Mo on Cu's site in amorphous Cu50Zr50, mean over sites / PBEsol on r2SCAN geometries (remark: not checked against measurements; a learned potential made the glass; some hops end in hardly any well; only 2 sites gave a value; sites were chosen for an easy hop of the host's atom) / barrier to hop into a neighbouring Cu vacancy 0.88 eV